Calculated properties

wurtzite AlN alloyed with Lu at 8.33% of the cation sites, (0001) film at -3% biaxial strain, one quasi-random Al44Lu4N48 cell / PBEsol (remark: not checked against measurements) / static dielectric tensor component ε$_{11}$ = ε$_{22}$ at constant strain (3 ∥ c): 8.36 / c-axis static dielectric constant, strain-clamped: 9.83
Be/Sn co-substituted wurtzite GaN with cation-site fractions of 8.33% Be and 8.33% Sn, stress-free, one quasi-random Ga40Be4Sn4N48 cell / r²SCAN (remark: not checked against measurements) / static dielectric tensor component ε$_{11}$ = ε$_{22}$ at constant strain (3 ∥ c): 10.20 / c-axis static dielectric constant, strain-clamped: 11.46
wurtzite AlN with P on 4.17% of the anion sites, stress-free, Al48P2N46 cell / HSE06 / static dielectric tensor component ε$_{11}$ = ε$_{22}$ at constant strain (3 ∥ c): 8.06 / c-axis static dielectric constant, strain-clamped: 9.86
wurtzite Al0.67Sc0.33N with P on 8.33% of the anion sites, stress-free, one quasi-random Al32Sc16P4N44 cell / r2SCAN+rVV10 / static dielectric tensor component ε$_{11}$ = ε$_{22}$ at constant strain (3 ∥ c): 10.42 / c-axis static dielectric constant, strain-clamped: 13.91